hybrid DFT (HSE06) run on Al2 Ge1 S2 (P-3m1) finished: theoretical Eg^dir = 0.92 eV, theoretical Eg (with SOC) = 0.00 eV
r²SCAN+rVV10 run on cubic GeTe (Fm-3m) finished: ΔHf = 0.0 eV atom⁻¹; vs observed: GeTe (R3m): formation enthalpy -7.8 kcal/mol (298 K)
DFT (r2SCAN) run on In1 Mg4 O65 Te30 (R-3) finished: D_calc = 5.80 g/cc, formation energy ΔEcp relative to the most competing phases = 20 meV atom⁻¹, cohesive energy per atom = 3.86 eV atom⁻¹, electronic density of states at the Fermi level N(EF) = 0.13 per eV per atom
r²SCAN, of the electrons alone, at long wavelengths run on AlTaO4 (C2/m) finished: double refraction = 0.087, refractive index (RI) = 1.911
DFT (r2SCAN) run on LiAl7Ta16O48 (Fmmm) finished: V/N = 11 Å^3/atom
r²SCAN+rVV10 run on Mg1 O2 Zn1 (Pmc2_1) finished: ΔHf = -2.3 eV atom⁻¹
DFT (r2SCAN) run on Al1 Ge2 Li1 N4 (I-42m) finished: shear modulus = 110 GPa, tensile modulus = 273 GPa
DFT (r2SCAN) run on cubic Laves phase YCo2 (Fd-3m), (100) surface finished: γ_surf = 1.6 J m⁻²
DFT (r2SCAN) run on Co4 Ga6 K1 (P4/mmm), spin-restricted finished: ΔHf = -0.1 eV atom⁻¹
DFT (r2SCAN) run on In1 Ni3 S2 Sn1 (P2/m) finished: V/N = 16 Å^3/atom
r²SCAN+rVV10 run on SbB3N3Cl3 (P21) finished: net spin moment = 0.0 μ_B/atom
DFT (r2SCAN) run on Cd8 In1 Mn3 Ni9 (Pm) finished: shear modulus = 32 GPa, tensile modulus = 78 GPa
SCAN run on Bi1 N1 Nd4 O1 Sn1 (Pmn2_1) finished: V/N = 28 Å^3/atom
DFT-PBEsol run on Nd3 Sb1 Te3 (P2_13) finished: mean surface energy of the equilibrium morphology = 0.72 J m⁻², flatness of the Wulff construction = 1, elongation of the crystal's equilibrium form = 1, equilibrium morphology sphericity = 0.98, E_f of a 5 nm nanoparticle = -1.245 eV atom⁻¹
DFT (r2SCAN) run on K4Bi2H (P42/mbc) finished: D_calc = 3.72 g/cc, formation energy ΔEcp relative to the most competing phases = 165 meV atom⁻¹, cohesive energy per atom = 1.75 eV atom⁻¹, electronic density of states at the Fermi level N(EF) = 0.28 per eV per atom
DFT (r2SCAN) run on KMoO3 (Pm-3m) finished: shear modulus = 130 GPa, tensile modulus = 324 GPa
DFT (r2SCAN) run on K1 O2 Th2 (I4/mmm) finished: D_calc = 5.70 g/cc, formation energy ΔEcp relative to the most competing phases = 514 meV atom⁻¹, cohesive energy per atom = 5.69 eV atom⁻¹, electronic density of states at the Fermi level N(EF) = 0.73 per eV per atom
DFT (r2SCAN) run on TiW2N4 (P-3m1) (remark: the magnetic order is undecided) finished: net spin moment = 0.1 μ_B/atom
r²SCAN+rVV10 run on Ag1 Li2 Sb1 (Cmcm) finished: theoretical Eg^dir = 0.48 eV
DFT (r2SCAN) run on Ba3 O4 (Cmcm) finished: shear modulus = 34 GPa, tensile modulus = 86 GPa
DFT (r2SCAN) run on Ge4 Mn7 (Cm) finished: largest atom-resolved magnetic moment = 3.82 μ_B, spontaneous magnetization = 0.00 T, abs(P(EF)) = 0.00 %, energy change from FM to the most stable non-FM ordering = -12 meV per magnetic atom
DFT (r2SCAN) run on Al1 As8 Ga2 In5(213) surface (I-4m2) (remark: may be polar) finished: γ_surf = 0.8 J m⁻²
G0W0 from r²SCAN, with the vacuum from r²SCAN run on La2 O5 Si1(310) surface (Cmc2_1) finished: IP (G0W0, most stable surface) = 6.46 eV
r²SCAN+rVV10 run on Ba2 Cs1 F13 Li1 N3 Th4(001) surface (Cmmm) finished: semilocal ionisation potential IP = E_vac − EV = 1.58 eV, semilocal EA = -1.51 eV
DFT (r2SCAN) run on Fe5 Mn1 Si4(010) surface (C2/m) finished: work function φ = 4.6 eV
r²SCAN+U run on Ca7 Cu17 O24 (Pmm2) finished: D_calc = 5.14 g/cc, formation energy ΔEcp relative to the most competing phases = 39 meV atom⁻¹
r²SCAN+rVV10 run on As3 Mn1 O20 V4 (P-4) finished: net spin moment = 0.0 μ_B/atom
DFT (r2SCAN) run on Be1 Cu1 Na1 S4 Sn1(100) surface (I-4) finished: γ_surf = 0.3 J m⁻²
hybrid DFT (HSE06) run on Cd1 Mg1 Se5 Zn3 (R3m) finished: theoretical Eg^dir = 2.04 eV, theoretical Eg (with SOC) = 1.89 eV
r²SCAN+rVV10 run on Hf3 O8 Si1(111) surface (P-43m) (remark: from the mean of two faces 1.1 eV apart) finished: semilocal EA = 2.98 eV, semilocal ionisation potential IP = E_vac − EV = 7.80 eV
DFT (r2SCAN) run on Br18 C9 K1 Zr18 (P-3m1) finished: ΔHf = -1.4 eV atom⁻¹
DFT (r2SCAN) run on C1 Sb1 Sc2 (R-3m) finished: ΔHf = -0.9 eV atom⁻¹